First-principles data

## Y5Rh2Sn [Fmmm]
DFT (r2SCAN) results
a-axis length: 10.99 Å
cell length b: 10.99 Å
c-axis length: 13.45 Å

## Ti₃InN [Cmmm], In_Ti× defect (15-fold site), 30-atom cell, μi = μi(pure element)
DFT (r2SCAN) results
E_form: 2.5 eV

## Sc10Sn3Sb3 [P-62m], neutral Sc-on-Sn antisite, 32-atom cell, from the pure elements
DFT-PBEsol results
E_form: 3.2 eV

## Y2Ir2O7 [Fd-3m], Se substituting for O (next to 2 Ir), 1 in 28
optPBE-vdW results
remark: doubtful: it includes the strain energy of another functional's geometry
substitution energy E_sub: 4.7 eV

## SrGeN₂(001) surface [P2₁/c], 7.9-Å-thick slab
r2SCAN+SOC results
conduction band minimum below the vacuum level: 1.6 eV

## TlHBr₂(100) surface [I4/mcm], 14.7-Å-thick slab
hybrid DFT (HSE06) results
calculated lowest direct band-gap energy E_dir: 3.661 eV

## Ni₅Ru₃ [Amm2]
r2SCAN+rVV10 results
remark: doubtful: it includes the strain energy of another functional's geometry
formation enthalpy: 0.2 eV atom⁻¹

## NiAgCu2In8 [C222]
DFT-PBEsol results
DOS within ~0.4 eV of EF: 0.392 states/eV per atom

## SnSbAs₂ [R3m], Bi_Sn defect, 14.3% Bi-doped
DFT (LDA) results
DOS within ~0.4 eV of EF: 0.398 states/eV per atom

## MgMoRh₂ [P4/mmm], In_Mg defect, sublattice concentration 1/8
DFT-PBEsol results
DOS within ~0.4 eV of EF: 0.636 states/eV per atom

## Rb₂KOCl(110) surface [Cmcm], 3.9-Å-thick slab
DFT (r2SCAN) results
surface energy σ: 0.3 J m⁻²

## Pd₃Ag₂Al [C2/m], V_Ag× defect (site 2 of 3), 36 atoms per supercell
TM results
DOS within ~0.4 eV of EF: 0.277 states/eV per atom

## VSnS₄(110) surface [Imma], 7.4-Å-thick slab
HSEsol results
remark: doubtful: it includes the strain energy of another functional's geometry
surface energy σ: 0.3 J m⁻²

## MgCd₆Te₇ [Cm], Ga_Cd defect (site 3 of 3), sublattice concentration 1/12
DFT (r2SCAN) results
substitution energy E_sub: 1.2 eV

## AlSeO4F [P-1], neutral O vacancy (site 1 of 4), 28-atom cell
DFT-PBEsol results
calculated largest energy gap near the Fermi level: 2.968 eV
calculated HOMO-LUMO gap: 2.968 eV

## Au₅Ag₄Al(110) surface [P4/mmm], 8.3-Å-thick slab
DFT (r2SCAN) results
remark: doubtful
DOS within ~0.2 eV of EF: 0.234 states/eV per atom

## CaMgNi2In4 [Amm2], (010) surface, 4.2 Å film
DFT (r2SCAN) results
workfunction: 3.4 eV

## NbAu2Zn3 [P4/mmm], neutral Nb vacancy, 24-atom cell
DFT (r2SCAN) results
DOS within ~0.4 eV of EF: 0.442 states/eV per atom

## Sc₂InAl₃N₆ [P3̄m1], Ge_Al defect (site 2 of 2), sublattice concentration 1/12
DFT-PBEsol results
substitution energy E_sub: 3.5 eV

## SnSi₂ [P2/m], Al_Si defect (site 2 of 4), sublattice concentration 1/16
PET-OMat-S (machine-learned potential) results
substitution energy E_sub: -0.3 eV

## AgGaO₂ [I4̄2d]
SevenNet-l3i5 (machine-learned potential) results
C44: 9.03 GPa
maximum zone-centre vibrational frequency of the computational cell: 691.8 1/cm
Poisson's ratio (Voigt–Reuss–Hill average): 0.444
speed of sound (longitudinal, polycrystalline): 4.418 km/s
S-wave velocity of the polycrystalline material: 1.404 km/s
Debye characteristic temperature from elastic data: 196.7 K

## CaLa₂Ni₄Ga₂ [C2/m]
DFT-PBEsol results
formation enthalpy: -0.5 eV atom⁻¹

## VGeSb [P4/nmm]
DFT-PBEsol results
remark: without LO-TO splitting
highest optical phonon frequency at Γ: 303 1/cm

## Ba₂IrO₆(110) surface [Fm3̄m], 5.7-Å-thick slab
DFT (r2SCAN) results
workfunction: 5.2 eV